First-principles data

Crystal & System & Method & Remark & Result \\
\hline
polar orthorhombic (Pca21) HfO2 & (011) film at -1% biaxial strain, uniform polarization reversal through the tetragonal structure & HSE06 on r²SCAN+rVV10 geometries & - & calculated band gap (at the transition state) 6.43 eV \\
*WOCl₃ → *WOCl₂ + *Cl on t-WSi₂(112) (tetragonal phase, Si-terminated) & - & rev-vdW-DF2 & - & W-Cl distance in the transition state (breaking bond) 2.89 Å; magnitude of the transition state's imaginary frequency (rigid slab) 7 cm-1; net Bader charge on the adsorbate in the transition state -2.00 e; zero-point correction to the forward barrier -0.02 eV \\
gaseous SiBr(NMe2) & name: bromo(dimethylamido)silicon & ωB97M-V//ωB97X-D3(BJ) & - & Si 3p share of the extra electron's orbital in the relaxed anion 90 %; Br 4p share of the extra electron's orbital in the relaxed anion 6 %; root-mean-square radius of the extra electron's orbital in the relaxed anion 2.0 Å \\
nitrogen substituting for oxygen in amorphous indium gallium zinc oxide (In:Ga:Zn = 3:2:1) & at an O site originally bonded to Ga at 1.91 Å, In at 2.17 Å, In at 2.21 Å, Zn at 2.24 Å, Fermi level at the conduction band minimum, against ½N2 and ½O2 & DD-PBE0 & a learned potential made the glass; not checked against measurements, and a related check on crystals missed; a single hole may be bound too weakly; one site in one model & formation energy (charge 0) 4.71 eV \\
alpha-Al₂O₃ & Si substituting for Al, charge 0, spin 1/2, about C3 symmetry, nucleus: Al with 6 O at 1.85 to 1.97 Å, 3.14 Å from the atom with the most spin, mean of 3 alike & PBEsol on HSE06 geometries & this charge is never the stable one; the isotropic part lacks core polarization & isotropic ²⁷Al hyperfine coupling a 13.1 MHz; axial ²⁷Al hyperfine coupling b (A∥ = a + 2b) 0.59 MHz \\
hexagonal GaN & pair made of Mg substituting for Ga and B substituting for Ga, charge -1, C1 symmetry, local vibrational mode: the 2nd highest of 8 & RPBE at r²SCAN's lattice & may lie within the host's longitudinal optical band & harmonic wavenumber 752 cm-1 \\
shorted FeCAP made of (001)-oriented Pca21 Hf₀.₅Zr₀.₅O₂ and Zr(0001) electrodes & 8 cation planes thick, ordered alloy, hcp Zr strained to fit the film, abrupt single-domain model, polarization counted from cubic fluorite & LDA on r²SCAN+rVV10 geometries & the same calculation in HSE06 missed its lab check; the electrode is strained by up to 6.6%; an electrode reconstructed & electron barrier (interface that the polarization points away from) 0.65 eV; electron barrier (interface that the polarization points toward) 1.10 eV; hole barrier (interface that the polarization points away from) 3.33 eV; hole barrier (interface that the polarization points toward) 2.89 eV \\
amorphous InGaZnO4 (cooled at 270 K/ps) & O atom (bonded to 3 In and 1 Ga; 2.87 Å from the defect) at interstitial H (charge -1; as a hydroxyl; nearest metals Ga at 2.2 Å, In at 2.6 Å, In at 2.6 Å, Zn at 2.9 Å and In at 3.4 Å) & LAK on r²SCAN geometries & such values missed their lab check; a learned potential made the glass; it may ionize in a larger cell; metals trap two of the electrons, and in HSE06 such forms are almost never as stable as charge +1 & quadrupole coupling C_Q of ¹⁷O -2.04 MHz \\